Computed values

* Y4Ni4Si7 (space group Cmcm, no. 63): r²SCAN formation energy -0.9 eV/atom
* Ni2CoSe3 (space group P63/mcm, no. 193): r2SCAN+rVV10 bulk modulus 97 GPa